DD-PBE0 on HSE06 geometries gives B on N's site in BN (F-43m) (charge +1, spin 1/2, about Cs symmetry) (remark: the ground state is unsure) a net spin magnetization summed over all B sites of 0.73 electrons and a net spin magnetization summed over all N sites of 0.27 electrons.
PBEsol predicts that the band of the rock of CH3 bonded to N (mixed with the rock of CH3 bonded to C; the higher in wavenumber of 2 such; 3 modes per cell) at the reacting site before the step O-H* + O-Hf(NEtMe)3* → (O)2Hf(NEtMe)2* + HNEtMe (earlier: Hf(NEtMe)4 binds at O-H and loses NEtMe as HNEtMe) on amorphous SiO₂ surface model (OH coverage = 4.1 nm⁻²) (A_cell = 1.5 nm²) (remark: such values missed their lab check in r2SCAN+rVV10; one small patch, and a learned potential made the glass) has an intensity-weighted band center in the harmonic approximation of 1208 cm⁻¹.
RPBE//r2SCAN+rVV10 predicts that a neutral As atom on N's site in clean AlN(10-10) (1.23 nm² cell) (remark: r2SCAN+rVV10 missed its lab check; includes a rearrangement of the surface) has a segregation energy from the sixth atomic layer to the third atomic layer, negative if favourable of -0.65 eV.
ωB97M-V with measured sublimation enthalpies predicts that the reaction W(CO)6(g) + chd(g) → W(s) + C6H6(g) + 1/2 CHCCHCHCCH(g) + 3 CO2(g) (chd: 1,3-cyclohexadiene) (remark: this method missed its lab check) has a reaction enthalpy at 298 K of -0.58 eV.
ωB97M-V/SMD//B3LYP-D4 with 12 explicit outer waters gives [LaBr(H₂O)₇]²⁺(aq) (square antiprismatic, singlet) (remark: a species often fell apart among outer waters) an intrinsic atomic orbital charge summed over the explicit outer waters of 0.50 e.
HSE06 predicts that a missing Hf atom paired with a P substitutional on Si (VHf–PSi) in hafnon (hafnium silicate) (ground-state configuration in each charge state) (remark: its two charges lie on unlike sites or axes; not checked against measurements) has a thermodynamic transition level ε(-1/-3) relative to the valence band maximum at a hydrostatic volumetric strain of -1.5% of 1.943 eV, a thermodynamic transition level ε(-1/-3) relative to the valence band maximum at a hydrostatic volumetric strain of +1.5% of 1.851 eV, a defect level E(-1/-3) − Ev, (001) biaxial strain of -2% of 1.987 eV, a defect level E(-1/-3) − Ev, (001) biaxial strain of +2% of 1.839 eV, a (-1/-3) charge transition level above the VBM at -1% strain under uniaxial stress along [100], most favorable defect orientation of 1.933 eV and a (-1/-3) charge transition level above the VBM at +1% strain under uniaxial stress along [100], most favorable defect orientation of 1.897 eV.
r2SCAN gives S on O's site in HfZrO4 (Pc) (on the O site with 1 Hf + 2 Zr neighbours at a mean 2.11 Å, net spin 0 μB at charge 0 and 1 μB at charge -1, in a metastable form at charge 0) (remark: the host also self-traps holes; such energies were too low in their lab check) a vertical photoluminescence energy for hole capture at charge -1 of 3.87 eV.
CCSD(T)//ωB97X-D3(BJ) gives the gas-phase dissociative ionization e⁻ + AlMe2(NC4H8) → AlMe2⁺ + NC4H8 + 2 e⁻ (ligand: pyrrolidino) (remark: not checked against measurements) a thermochemical threshold Eth(0 K) of 10.29 eV.
r2SCAN+rVV10 predicts that gadolinium-doped Hf₀.₇₅Zr₀.₂₅O₂ in the polar Pca2_1 phase, Gd on 12.5% of cation sites with compensating V_O on 3.12% of O sites (unstressed, one Hf₂₁Zr₇Gd₄O₆₂ special quasi-random structure, single-domain, long axis labelled 1, positive 3 along the polarization relative to the fluorite parent phase) (remark: not checked against measurements) has a 33 component of the piezoelectric stress tensor e of -0.84 C m⁻², a 31 component of the piezoelectric stress tensor e of -0.25 C m⁻², a 32 component of the piezoelectric stress tensor e of -1.11 C m⁻², a 15 component of the piezoelectric stress tensor e of 0.20 C m⁻² and a 24 component of the piezoelectric stress tensor e of 0.68 C m⁻².
r2SCAN molecular dynamics gives the recoil ejection of SO3 from the surface of monolayer of MoS2, then modified (S replaced by 2 O: 5.7 per nm²) (kick along the outward normal to the group SO3 as a whole with ligands that it shared with its neighbours, which has 1 S-O and 1 O-Mo bonds to the surface and whose S lies 0.71 Å below the highest atom, 1.40 nm² cell at 0 K) (remark: not checked against measurements; may be off, as the trajectory didn't conserve energy well; the threshold for a recoil of one of its atoms alone could be quite different) a threshold recoil energy of 1.90 eV and a recoil-threshold to frozen-atom-removal energy ratio of 0.58.
r2SCAN predicts that an extra S atom in amorphous W2N (in one cell, at the highest saddle of the easiest endless path, with nearby atoms W 2.28, W 2.28, W 2.32, W 2.36, N 2.40, N 2.58, W 2.86 Å away) (remark: a learned potential made the glass) has a Bader atomic charge q(S) of -0.99 e, an approx. partial volume V_S of 15.3 Å³ and a largest displacement of any host atom (here W) of 0.55 angstrom.
HSE06 gives H at an interstitial site paired with a Ta substitutional on Hf (Hᵢ–Ta_Hf) in baddeleyite-type hafnium oxide (charge +1, spin 1/2, about C1 symmetry, nucleus: H with 1 O at 0.98 Å and 1 Ta at 2.35 Å, part of the defect, 2.35 Å from the atom with the most spin) (remark: this charge is never the stable one) a ¹H HFC Axx (principal value of smallest magnitude) of 14.8 MHz, a ¹H principal hyperfine coupling constant (intermediate in magnitude) of 15.7 MHz and a largest-magnitude eigenvalue of A(¹H) of 29.9 MHz.
HSE06//r2SCAN+rVV10 gives In₀.₅Ga₀.₅As(110) + 11.0 Cl/nm² (adsorbed on the bare surface) (A = 1.46 nm² per surface cell) (remark: a rebuilt layer, which a real surface needn't reach; r2SCAN+rVV10 missed its lab check on level shifts; the alloy is an ordered stand-in) a vacuum-level shift ΔE_vac from the unmodified surface, with the slab-interior potential as reference of 1.93 eV.
RPBE on r2SCAN geometries predicts that vacancy-mediated migration of Y in niobium trialuminide (I4/mmm) (replacing aluminum, with an aluminum-site vacancy as its partner) (remark: the same calculation in r2SCAN missed its lab check) has a Q at fixed vacancy concentration of 1.30 eV.
HISS gives a Ga dangling bond (backed by two As and one O) near the interface of Al2O3 on cation-terminated In0.5Ga0.5As(001) (0.5 Å into the In0.5Ga0.5As from interface 2, the lower cation-terminated (001) face of In0.5Ga0.5As against Al2O3, total charge 0, reaction: Ga-F + H2O → Ga-OH + HF) (remark: one path at one site in one model; an end point may not be fully relaxed; the path dips below its start; not checked against measurements) a ΔEIS relative to a lone neutral passivated DB and H₂O gas of 0.38 eV.
DD-RSH-CAM predicts that Au on Sc's site in ScAl7N8 (Cm) (an ordered alloy) has a ZPL energy for electron capture by the 0 charge state of 3.25 eV, a relaxation energy E_rel (electron capture, initial charge 0) of 0.56 eV, a mean phonon energy ħω for electron capture at q = 0 of 83 meV, a classical nonradiative multiphonon (NMP) barrier for electron capture in charge state 0 of 3.18 eV, an emission maximum assuming radiative electron capture by a center of charge 0 of 2.68 eV and a 300 K emission peak width (FWHM) for capture of a CBM electron by the 0 charge state of 0.53 eV.
r2SCAN ΔSCF predicts that a Ga atom (with a share of the trapped electrons; neighbours O at 1.84, 1.88 and 1.94 Å; nearest metal In at 2.90 Å; 1.72 Å from the defect) at an O vacancy (charge 0; the missing O was bonded to 3 In and 1 Ga; nearest metals Ga at 1.7 Å, In at 1.9 Å, In at 2.4 Å, In at 2.9 Å and In at 3.5 Å) in amorphous indium gallium zinc oxide with an atomic ratio of In:Ga:Zn = 10:1:1 (remark: not checked against measurements; a learned potential made the glass) has a Ga 2p core-level binding energy shift relative to the Ga average in the defect-free film of -0.37 eV.
PBEsol on HSE06 geometries predicts that F at an interstitial site paired with a Ga substitutional on Zr (Fᵢ–Ga_Zr) in baddeleyite (zirconia) (charge -1, spin 1/2, about C1 symmetry, nucleus: O with 3 Zr at 2.05 to 2.11 Å, 4.59 Å from the atom with the most spin) (remark: this charge is never the stable one) has an a_iso(¹⁷O) of -4.07 MHz, an anisotropic part b of the ¹⁷O hyperfine interaction (A∥ = a_iso + 2b) of -4.59 MHz, an oxygen-17 quadrupole coupling constant (QCC) of -0.61 MHz and a spin-up minus spin-down electron count in the atom's Voronoi cell of 0.029 electrons.
transition-state theory on RPBE//r2SCAN+rVV10 gives the etch step (*N)(*O)2Si(OH) + H2O(g) → (*N)(*O)Si(OH)2 + *OH (H2O breaking the Si-O back bond) on amorphous Si₂N₂O surface bearing 1.7 NH₂ groups, 3.4 OH groups and 3.4 NH groups per square nanometer (at the silicon atom originally bound to oxygen at 1.62, 1.63 and 1.63 Å and to nitrogen at 1.71 Å, with the 1.63 Å bond being cleaved, 1.18 nm² slab model) (remark: r2SCAN+rVV10 missed its lab check on barriers; a higher saddle may lie on the way; its edge-sharing tetrahedra may be unusually reactive; one patch of a glass that a learned potential made; one site of one small amorphous model; the surface is metastable, as it has a lower form) a base-10 logarithm of the reaction rate in s⁻¹ per unoccupied site, starting from the gaseous reactant at 1 Torr and 250 °C of -11.1, a base-10 logarithm of the reaction rate in s⁻¹ per unoccupied site, starting from the gaseous reactant at 1 Torr and 600 °C of -5.9, a base-10 logarithm of the first-order rate constant in s⁻¹ for reaction of the adsorbed reactant at 25 °C of -15.3, a base-10 logarithm of the first-order rate constant in s⁻¹ for reaction of the adsorbed reactant at 250 °C of -3.1 and a base-10 logarithm of the first-order rate constant in s⁻¹ for reaction of the adsorbed reactant at 600 °C of 3.4.
HSE06 predicts that a missing O atom paired with a F substitutional on O (VO–FO) in α-alumina (R3̄c) (μ_tot(q = -1) = 0 μB, μ_tot(q = -2) = 1 μB) (remark: the same atoms are lower as another defect; from an extrapolated curve; such values missed their lab check) has a structural relaxation energy of the q = -2 state from the atomic positions of the q = -1 state of 1.30 eV and a Huang–Rhys factor in charge state -2, starting from the geometry of charge state -1 of 22.
RPBE//rev-vdW-DF2 gives SiHCl₃/CoSi(100) (Co/Si termination, acac precoverage 2.6 × 10¹⁴ cm⁻²) (1.56 nm² cell, acac: acetylacetonate) (remark: the same calculation in rev-vdW-DF2 missed its lab check on clean surfaces; a pose with a barely broken bond is lower; an adsorbed state may be short-lived; it may split as it lands; the clean surface's cell may differ in width; it binds differently on the clean surface) a weakening of adsorption relative to the clean surface (positive if weaker) of 0.19 eV.
optB86b-vdW gives a heterobilayer of monolayer H-WTe₂ over a polar monolayer of CuInP₂S₆ (√3×√3 on 1×1 cells, rotated by 30°, the polar layer strained to fit, as the polar layer's dipole switches from away from H-WTe2 to toward it) (remark: not checked against measurements) a variation of the out-of-plane electrostatic potential step Δφ (upper vacuum minus lower vacuum) of 0.874 V, a change in the valence band offset (H-WTe2's edge minus the polar layer's) of -0.376 eV, a change in the conduction band offset (H-WTe2's edge minus the polar layer's) of -0.511 eV and a change in the mean electrostatic potential at H-WTe2's atoms relative to the polar layer's of 0.463 V.
r2SCAN predicts that an O atom (bonded to 3 Ga; 2.41 Å from the defect) at an O vacancy with one H 2.6 Å away (charge -1; as H on metal; the missing O was bonded to 4 Ga; the metals nearest to the vacant site are Ga at 1.5 Å, Ga at 1.8 Å, Ga at 2.3 Å, Ga at 2.3 Å and Ga at 3.3 Å) in Ga₂O₃ in the amorphous state (remark: not checked against measurements; a learned potential made the glass; metals trap two of the electrons; without the cell's charged background, about 0.2 eV higher per unit of positive charge; with the core hole its sign may differ) has an initial-state O 1s core-level shift (CLS) from the mean O binding energy in the defect-free film of -0.33 eV and an O 1s binding energy shift in the initial-state approximation, relative to the same atom without the defect of -0.53 eV.
rev-vdW-DF2 gives N₂H₄* → NH₂NH* + H* on Mo(321) already carrying 1.2 × 10¹⁴ C₆H₆/cm² (lateral cell area: 1.67 nm²) (remark: this method missed its lab check on clean surfaces' barriers; any barrier to entering the layer is left out) an ETS relative to the gas-phase reactant of -1.22 eV.
rev-vdW-DF2 predicts that the band of the scissor of NH2 bonded to Si (4 modes per cell) at the reacting site before the step N-H* + HfCl4 → N-HfCl3* + HCl on Si₃N₄ (amorphous, surface NH₂: 4.3 nm⁻², surface NH: 4.3 nm⁻²) (A_cell = 1.2 nm²) (remark: such values missed their lab check in r2SCAN+rVV10; one small patch, and a learned potential made the glass) has an intensity-weighted band center in the harmonic approximation of 1506 cm⁻¹.
DD-r2SCAN + one-dimensional multiphonon theory with HSE06 coupling predicts that a Zn substitutional on Ti (ZnTi) in rutile titanium dioxide (μ_tot(q = -1) = 1 μB, μ_tot(q = -2) = 0 μB) (remark: one charge is never the lowest (negative U); depends on the cell's size; the host also self-traps holes; from an extrapolated curve; other routes probably dominate; such values missed their lab check badly, and real capture can be far faster) has a hole capture cross-section σp at 300 K via direct multiphonon emission, defect charge q = -2 before capture of 4.2e-16 cm².
DD-r2SCAN gives Si on Ga's site next to a vacancy of Ga in InGaZnO4 (P2/m) (with its cations ordered, net spin 1 μB at charge +1 and 0 μB at charge 0) (remark: one charge is never the lowest (negative U); such values missed their lab check) a structural relaxation energy of the q = +1 state from the atomic positions of the q = 0 state of 1.50 eV, a Huang–Rhys factor in charge state +1, starting from the geometry of charge state 0 of 47, an effective phonon energy ħΩ in charge state +1, along the +1/0 configuration coordinate of 29 meV, a structural relaxation energy of the q = 0 state from the atomic positions of the q = +1 state of 1.63 eV, a Huang–Rhys factor in charge state 0, starting from the geometry of charge state +1 of 51 and an effective phonon energy ħΩ in charge state 0, along the +1/0 configuration coordinate of 29 meV.
ωB97X-D3(BJ) predicts that the prereaction complex for gas-phase formation of MoO₂(CH₃S)Cl and HCl from MoO₂Cl₂ and CH₃SH by protonolysis (singlet spin state) has a relative entropy at 298 K and 1 bar (vs. separated reactants) of -159.7 J/(mol K) and an overall charge on the first reactant's atoms by Hirshfeld (stockholder) partitioning of -0.29 e.
LDA predicts that rutile-type TiO₂ with 1 Gd on the Ti sublattice and 1 F on the O sublattice per 16-formula-unit cell (minimum-energy arrangement among those tried, cell and ions relaxed to zero stress, Cm, a ≤ b along the undistorted rutile axes, single-domain state, fixed cell, 0 K) (remark: the same calculation in r2SCAN+rVV10 missed its lab check; the rutile cell can't hold a distortion that may lower it; the cell is polar, so this may be a frozen ferroelectric's response; undoped rutile TiO2 comes out much too soft) has an average total (electronic + ionic) dielectric constant of 146, a zero-frequency relative permittivity along a of 105, a total (electronic + ionic) dielectric constant along b of 108 and a static εr along c of 227.
ωB97M-V/C-PCM//B3LYP-D4 gives the aqueous cleavage of the Si-O bond of SiF3-OHf(OH)3 (a cluster model of a silicate of Hf) by OH⁻ (3 further explicit waters, etchant at 1 mol/L, associative path) (remark: this method missed its lab check; the metal has fewer neighbors than in many solids, so may react far more easily than its film; the metal may hold too few waters; forms with a further bridge, which can be much lower, were left out) a ΔG‡ at 25 °C (maximum rise in G from the reactants or any prior minimum) of 45.9 kJ mol⁻¹ and a log₁₀(k_TST/s⁻¹) per bond (25 °C, [etchant] = 1 M) of 4.7.
DD-r2SCAN predicts that a vanadium substitutional on Sn in tetragonal rutile tin dioxide (ground-state configuration in each charge state) (remark: not checked against measurements) has a charge-state transition level (+/0) referenced to the VBM of 1.43 eV, a linear pressure coefficient of ε(+1/0) − E_VBM of 7 meV/GPa and a pressure coefficient of EC − ε(+1/0) of 46 meV/GPa.
r2SCAN gives an O atom (bonded to 4 Zn; 2.91 Å from the defect) at an O vacancy holding one H (charge -1; as H on metal; the missing O was bonded to 4 Zn; nearest metals Zn at 1.6 Å, Zn at 1.7 Å, Zn at 1.7 Å, Zn at 2.2 Å and Zn at 3.5 Å) in amorphous Ga-Zn-O with Ga:Zn = 1:5 (remark: not checked against measurements; a learned potential made the glass; metals trap two of the electrons, and in HSE06 such forms are almost never as stable as charge +1; without the cell's charged background, about 0.2 eV higher per unit of positive charge; with the core hole its sign may differ) an initial-state O 1s core-level shift (CLS) from the mean O binding energy in the defect-free film of 0.27 eV and an O 1s binding energy shift in the initial-state approximation, relative to the same atom without the defect of 0.10 eV.